Computed values

r2SCAN + SOC run on orthorhombic Sr(OH)₂·H₂O (Pmc2₁, orthorhombic), electrons in the conduction band finished: thermoelectric power at 600 K and a carrier density of 1e+18 cm⁻³ = -495 uV/K, thermoelectric power at 600 K and a carrier density of 1e+19 cm⁻³ = -300 uV/K, thermoelectric power at 600 K and a carrier density of 1e+20 cm⁻³ = -126 uV/K